Simulation summary

| Formula | Space group | System | Method | net spin moment [μ_B/atom] |
|---|---|---|---|---|
| RbTiSe₂(001) slab | No. 15 | 5.5 Å thick layer | r2SCAN+rVV10 | 0.25 |
| Mn₂Fe₂Co | No. 8 | - | DFT (PBEsol) | 0.79 |